Simulation summary

Calculations on gaseous Zr(NMe2)3(O2CH)⁺ (doublet, cation of: tris(dimethylamido)(formato)zirconium) with ωB97X-D3(BJ) yield a shortest central atom–ligand distance d(Zr–N) of 1.979 Å, a longest Zr(center)–N(ligand) distance of 2.273 Å, a shortest central atom–ligand distance d(Zr–O) of 2.209 Å, a longest Zr(center)–O(ligand) distance of 2.220 Å, a N-Zr-N bond angle (min.) of 95 ° and a widest angle at zirconium between two Zr–N bonds of 117 °.